Calculated properties

crystal	space group	functional	transparency bandwidth above the lowest plasmon energy [eV]	hyperbolic bandwidth [eV]	chroma C*	L*	CIE a*	CIELAB yellow-blue coordinate b*
intermetallic K2Au	#63	r2SCAN meta-GGA	0.80	0.00	39	49	14	37